First-principles data

## BaMg2P2 [No. 164], S(P), in the growth environment that most promotes this defect
r2SCAN+rVV10 with HSE06 band edges results
formation energy at the VBM for charge state +1: -1.09 eV
formation energy at the VBM for charge state 0: 0.66 eV

## chalcopyrite CuBS2, neutral Vac(Cu), at the Cu-rich extreme
r2SCAN results
unrelaxed defect formation energy: 0.62 eV

## La2TiO5 [No. 62]
r2SCAN results
energy above the convex hull: 0.0 meV per atom
cohesive energy Ec: 7.02 eV per atom
D_calc: 5.44 g/cc
expt.: density = 5500 kg/m³

## CaSc2S4 [Pnma], Ca vacancy, in the growth that favours it most
r2SCAN with HSE06 band edges results
remark: further charges may be stable
formation energy at the VBM for charge state +2: 1.69 eV
formation energy at the VBM for charge state 0: 1.81 eV
formation energy at the VBM for charge state -2: 2.67 eV

## Sc11Nb3O24 [No. 1], Er(Sc), Wyckoff site 1a, (x, y, z) = (0.18, 0.36, 0.88), atomic chemical potentials minimizing the defect formation energy
r2SCAN with HSE06 band edges results
remark: further charges may be stable
formation energy ΔEf with the Fermi level at the center of the bandgap: 0.53 eV

## baddeleyite (ZrO2), nearest-neighbor F(i)–Ga(Zr) pair
r2SCAN results
remark: the host may rearrange around F_i(0); F_i can rearrange into a lower defect
binding energy (positive if bound) for Ga(Zr)^{0} + F(i)^{0} → (Ga(Zr)-F(i))^{0}: 1.87 eV

## Ba(NO3)Cl [Pnma], (100) surface, ending in O over half a plane of N, 2 O, Cl and Ba
r2SCAN results
surface energy: 0.4 J/m^2

## TeO2 [No. 43], neutral Vac(Te), at the Te-rich extreme
r2SCAN results
formation enthalpy: 5.1 eV